First-principles data

- Al3BN2P2 [P-4m2], +1.6% biaxial strain in the (001) plane: r2SCAN lowest q = 0 optical phonon frequency ν_opt (minus sign if imaginary) 187.9 cm^-1
- CMo [No. 63]: PET-MAD-S 1.6 (machine-learned potential) lowest q = 0 optical phonon frequency ν_opt (minus sign if imaginary) 134.9 cm^-1
- In2Ga3BP6 [Pmm2]: GFN1-xTB (tight binding) lowest q = 0 optical phonon frequency ν_opt (minus sign if imaginary) 42.72 cm^-1
- Mg2SeTe3Zn2 [No. 115]: HSE06 lowest q = 0 optical phonon frequency ν_opt (minus sign if imaginary) 43.81 cm^-1